Calculations on the aqueous-phase reaction of H2O2 with the indium silicate model cluster In(OH)2(H2O)–OSi(OH)3 that breaks the In–O bond but preserves the O–O bond (3 further explicit waters, etchant at 1 mol/L, a path on which the metal first binds the new group) with PBE0-D3(BJ)/SMD//B3LYP-D4 (remark: this method missed its lab check; a structure keeps a stray imaginary mode; the metal has fewer neighbors than in many solids, so may react far more easily than its film; the metal may hold too few waters; ωB97M-V's barriers on metals are below measured ones; forms with a further bridge, which can be much lower, were left out) yield a ΔG‡ at 25 °C (maximum rise in G from the reactants or any prior minimum) of 37.8 kJ/mol and a log10 of the pseudo-first-order Eyring rate constant per bond in s⁻¹ at 25 °C and 1 mol/L etchant of 6.2. Calculations on the hydrolytic Si-O bond cleavage in SiH2(SiH3)-OH, representing silicon, by water in water (3 further explicit waters, in pure water, associative path) with DLPNO-CCSD(T)/CBS//B3LYP-D4 plus ωB97M-V/SMD solvation (remark: this method missed its lab check) yield a ΔG‡ at 25 °C (maximum rise in G from the reactants or any prior minimum) of 111.7 kJ/mol and a log10 of the per-bond transition state theory rate in s⁻¹ at 25 °C in pure H2O of -6.8. With r2SCAN-D4/SMD//B3LYP-D4, we obtain for Mo–O bond cleavage in MoO2(OH)-OMoO2OH (a cluster model of MoO3) by HF in aqueous solution (no further explicit waters, etchant at 1 mol/L, a path on which the metal first binds the new group) (remark: this method missed its lab check; the metal has fewer neighbors than in many solids, so may react far more easily than its film; the metal may hold too few waters; ωB97M-V's barriers on metals are below measured ones; forms with a further bridge, which can be much lower, were left out) a ΔG‡ at 25 °C (maximum rise in G from the reactants or any prior minimum) of 35.5 kJ/mol and a log10 of the pseudo-first-order Eyring rate constant per bond in s⁻¹ at 25 °C and 1 mol/L etchant of 6.6. With ωB97M-V/SMD//B3LYP-D4, we obtain for the aqueous oxidation of the Si-P bond of SiH2(OH)-PH2 (a cluster model of phosphorus-doped silicon) by peracetic acid with HF (3 further explicit waters, etchant at 1 mol/L, its parts already together, an alternative to the lowest path found, multistep oxidation) (remark: this method missed its lab check; the vibrations don't confirm a saddle) a ΔG‡ at 25 °C (maximum rise in G from the reactants or any prior minimum) of 90.8 kJ/mol. With LC-ωPBE-D3(BJ)/SMD//B3LYP-D4, we obtain for the wet step in which water, helped by H3PO4, hydrolyses the Si-O bond of Si(CH2Cl)(CH3)2-OSiH3 (silylated oxide or low-k film cluster model) in aqueous solution (3 further explicit waters, etchant at 1 mol/L, direct path with no adduct) (remark: this method missed its lab check) a ΔG‡ at 25 °C (maximum rise in G from the reactants or any prior minimum) of 102.8 kJ/mol and a log10 of the pseudo-first-order Eyring rate constant per bond in s⁻¹ at 25 °C and 1 mol/L etchant of -5.2. With DLPNO-CCSD(T)/CBS//B3LYP-D4 plus ωB97M-V/SMD solvation, we obtain for Si–H bond cleavage in the silicon cluster model Si(SiH3)3-H by OH⁻ in aqueous solution (2 further explicit waters, etchant at 1 mol/L, associative path) (remark: this method missed its lab check) a ΔG‡ at 25 °C (maximum rise in G from the reactants or any prior minimum) of 75.6 kJ/mol and a log10 of the pseudo-first-order Eyring rate constant per bond in s⁻¹ at 25 °C and 1 mol/L etchant of -0.4. With ωB97M-V/SMD//B3LYP-D4, we obtain for Si–O bond cleavage in the low-k organosilicate cluster model Si(CH3)(OH)2–OSi(OH)3 by HF2⁻ with NH4⁺ in aqueous solution (3 further explicit waters, etchant at 1 mol/L, its parts already together, an alternative to the lowest path found, associative path) (remark: this method missed its lab check) a ΔG‡ at 25 °C (maximum rise in G from the reactants or any prior minimum) of 57.9 kJ/mol. Calculations on the aqueous cleavage of the In-O bond of In(OH)2(H2O)-OSn(OH)3 (a cluster model of an oxide of In, Ga, Zn or Sn, such as IGZO or ITO) by HF with H3O⁺ (3 further explicit waters, etchant at 1 mol/L, its parts already together, a path on which the metal first binds the new group) with ωB97M-V/SMD//B3LYP-D4 (remark: this method missed its lab check; the metal has fewer neighbors than in many solids, so may react far more easily than its film; the metal may hold too few waters; ωB97M-V's barriers on metals are below measured ones; forms with a further bridge, which can be much lower, were left out) yield a ΔG‡ at 25 °C (maximum rise in G from the reactants or any prior minimum) of 47.1 kJ/mol and a log₁₀(k_TST/s⁻¹) per bond (25 °C, [preassociated etchant] = 1 M) of 4.6. Calculations on the aqueous cleavage of the Zn-O bond of Zn(OH)(H2O)2-OSn(OH)3 (a cluster model of an oxide of In, Ga, Zn or Sn, such as IGZO or ITO) by HF with H3O⁺ (3 further explicit waters, etchant at 1 mol/L, its parts already together, a path on which the metal first binds the new group) with ωB97M-V/C-PCM//B3LYP-D4 (remark: this method missed its lab check; the metal has fewer neighbors than in many solids, so may react far more easily than its film; the metal may hold too few waters; ωB97M-V's barriers on metals are below measured ones; forms with a further bridge, which can be much lower, were left out) yield a ΔG‡ at 25 °C (maximum rise in G from the reactants or any prior minimum) of 54.4 kJ/mol and a log₁₀(k_TST/s⁻¹) per bond (25 °C, [preassociated etchant] = 1 M) of 3.3. With PBE0-D3(BJ)/SMD//B3LYP-D4, we obtain for the aqueous cleavage of the Ta-O bond of TaO(OH)2-OTaO(OH)2 (a cluster model of Ta2O5) by HF2⁻ (3 further explicit waters, etchant at 1 mol/L, a path on which the metal first binds the new group) (remark: this method missed its lab check; the metal has fewer neighbors than in many solids, so may react far more easily than its film; the metal may hold too few waters; ωB97M-V's barriers on metals are below measured ones; forms with a further bridge, which can be much lower, were left out) a ΔG‡ at 25 °C (maximum rise in G from the reactants or any prior minimum) of 60.0 kJ/mol and a log10 of the pseudo-first-order Eyring rate constant per bond in s⁻¹ at 25 °C and 1 mol/L etchant of 2.3. With ωB97M-V/SMD//B3LYP-D4, we obtain for the aqueous cleavage of the Si-N bond of Si(NH2)2(OH)-NHSiH3 (a cluster model of silicon nitride) by acid hydrolysis with H3O⁺ (2 further explicit waters, etchant at 1 mol/L, an alternative to the lowest path found, associative path) (remark: this method missed its lab check; the vibrations don't confirm a saddle; ωB97M-V's Si-N barriers are far below those from measured etch rates) a ΔG‡ at 25 °C (maximum rise in G from the reactants or any prior minimum) of 74.6 kJ/mol. With PBE0-D3(BJ)/SMD//B3LYP-D4, we obtain for the aqueous cleavage of the Si-N bond of Si(OPO(OH)2)(OH)2-NHSiH3 (a cluster model of nitride in phosphoric acid) by water (helped by NH3) (3 further explicit waters, etchant at 1 mol/L, an alternative to the lowest path found, associative path) (remark: this method missed its lab check; ωB97M-V's Si-N barriers are far below those from measured etch rates) a ΔG‡ at 25 °C (maximum rise in G from the reactants or any prior minimum) of 62.7 kJ/mol. Calculations on Sc-O bond breaking by H2O2(aq), without O-O scission, in Sc2O3 modeled as a ScF2(H2O)-OSc(OH)2(H2O) cluster (3 further explicit waters, etchant at 1 mol/L, an alternative to the lowest path found, a path on which the metal first binds the new group) with r2SCAN-D4/SMD//B3LYP-D4 (remark: this method missed its lab check; the metal has fewer neighbors than in many solids, so may react far more easily than its film; the metal may hold too few waters; ωB97M-V's barriers on metals are below measured ones; forms with a further bridge, which can be much lower, were left out) yield a ΔG‡ at 25 °C (maximum rise in G from the reactants or any prior minimum) of 50.1 kJ/mol. Calculations on Si–Ge bond oxidation by peracetic acid in water (Si(OH)3–Ge(GeH3)3 cluster model of SiGe) (3 further explicit waters, etchant at 1 mol/L, multistep oxidation) with r2SCAN-D4/SMD//B3LYP-D4 (remark: this method missed its lab check; ωB97M-V's barriers for Ge and SiGe are far above those from measured etch rates) yield a ΔG‡ at 25 °C (maximum rise in G from the reactants or any prior minimum) of 56.8 kJ/mol and a log10 of the pseudo-first-order Eyring rate constant per bond in s⁻¹ at 25 °C and 1 mol/L etchant of 2.8. Calculations on the Si-Si bond-breaking attack of OH⁻(aq) on the SiF3-SiH(SiH3)2 cluster model of silicon (3 further explicit waters, etchant at 1 mol/L, associative path) with r2SCAN-D4/SMD//B3LYP-D4 (remark: this method missed its lab check) yield a ΔG‡ at 25 °C (maximum rise in G from the reactants or any prior minimum) of 49.5 kJ/mol and a log10 of the pseudo-first-order Eyring rate constant per bond in s⁻¹ at 25 °C and 1 mol/L etchant of 4.1. Calculations on the aqueous cleavage of the Si-C bond of Si(OH)3-CH2F (a cluster model of a low-k film, as made or after a plasma) by HF (3 further explicit waters, etchant at 1 mol/L, associative path) with r2SCAN-D4/SMD//B3LYP-D4 (remark: this method missed its lab check) yield a ΔG‡ at 25 °C (maximum rise in G from the reactants or any prior minimum) of 132.5 kJ/mol and a log10 of the pseudo-first-order Eyring rate constant per bond in s⁻¹ at 25 °C and 1 mol/L etchant of -10.4. Calculations on Ti–O bond cleavage in Ti(OH)F2-OTi(OH)3 (a cluster model of TiO2) by H3PO4 in aqueous solution (3 further explicit waters, etchant at 1 mol/L, a second alternative to the lowest path found, a path on which the metal first binds the new group) with PBE0-D3(BJ)/SMD//B3LYP-D4 (remark: this method missed its lab check; the metal has fewer neighbors than in many solids, so may react far more easily than its film; the metal may hold too few waters; ωB97M-V's barriers on metals are below measured ones; forms with a further bridge, which can be much lower, were left out) yield a ΔG‡ at 25 °C (maximum rise in G from the reactants or any prior minimum) of 68.1 kJ/mol. Calculations on the aqueous cleavage of the Si-H bond of SiH(SiH3)(OH)-H (a cluster model of silicon) by OH⁻ (3 further explicit waters, etchant at 1 mol/L, associative path) with ωB97M-V/SMD//B3LYP-D4 (remark: this method missed its lab check) yield a ΔG‡ at 25 °C (maximum rise in G from the reactants or any prior minimum) of 51.5 kJ/mol, a log10 of the pseudo-first-order Eyring rate constant per bond in s⁻¹ at 25 °C and 1 mol/L etchant of 3.8 and a common logarithm of the per-bond second-order rate constant k2 in L mol⁻¹ s⁻¹ (Eyring theory, 25 °C, infinite dilution) of 6.0. With PBE0-D3(BJ)/SMD//B3LYP-D4, we obtain for Si(OSiH3)(OH)2–CH3 + NH2O⁻(aq) (Si–C cleavage, low-k SiCOH cluster model) (3 further explicit waters, etchant at 1 mol/L, associative path) (remark: this method missed its lab check; B3LYP-D4 and ωB97M-V disagree, so the saddle may be misplaced) a ΔG‡ at 25 °C (maximum rise in G from the reactants or any prior minimum) of 154.3 kJ/mol and a log10 of the pseudo-first-order Eyring rate constant per bond in s⁻¹ at 25 °C and 1 mol/L etchant of -14.2. Calculations on the aqueous cleavage of the Si-Ge bond of Si(OH)2F-GeH3 (a cluster model of SiGe) by F⁻ (3 further explicit waters, etchant at 1 mol/L, associative path) with r2SCAN-D4/SMD//B3LYP-D4 (remark: this method missed its lab check; ωB97M-V's barriers for Ge and SiGe are far above those from measured etch rates) yield a ΔG‡ at 25 °C (maximum rise in G from the reactants or any prior minimum) of 27.8 kJ/mol and a log10 of the pseudo-first-order Eyring rate constant per bond in s⁻¹ at 25 °C and 1 mol/L etchant of 7.9. Calculations on the F⁻-mediated oxidation of the Si-Si linkage of cluster SiH(SiH3)(OH)-SiH3 (silicon model) by H2O2 in H2O (3 further explicit waters, etchant at 1 mol/L, its parts already together, multistep oxidation) with DLPNO-CCSD(T)/CBS//B3LYP-D4 plus ωB97M-V/SMD solvation (remark: this method missed its lab check) yield a ΔG‡ at 25 °C (maximum rise in G from the reactants or any prior minimum) of 62.4 kJ/mol and a log₁₀(k_TST/s⁻¹) per bond (25 °C, [preassociated etchant] = 1 M) of 1.9. Calculations on the aqueous oxidation of the Si-Si bond of SiF3-SiH2OH (a cluster model of silicon) by H2O2 (3 further explicit waters, etchant at 1 mol/L, multistep oxidation) with LC-ωPBE-D3(BJ)/SMD//B3LYP-D4 (remark: this method missed its lab check) yield a ΔG‡ at 25 °C (maximum rise in G from the reactants or any prior minimum) of 68.2 kJ/mol and a log10 of the pseudo-first-order Eyring rate constant per bond in s⁻¹ at 25 °C and 1 mol/L etchant of 0.8. With ωB97M-V/C-PCM//B3LYP-D4, we obtain for Sn–O bond cleavage in Sn(OH)-OSnOH (a cluster model of SnO) by HCl in aqueous solution (3 further explicit waters, etchant at 1 mol/L, its parts already together, a path on which the metal first binds the new group) (remark: this method missed its lab check; rough, as its top isn't a saddle; the metal has fewer neighbors than in many solids, so may react far more easily than its film; the metal may hold too few waters; ωB97M-V's barriers on metals are below measured ones; forms with a further bridge, which can be much lower, were left out) a ΔG‡ at 25 °C (maximum rise in G from the reactants or any prior minimum) of 15.3 kJ/mol and a log₁₀(k_TST/s⁻¹) per bond (25 °C, [preassociated etchant] = 1 M) of 10.1.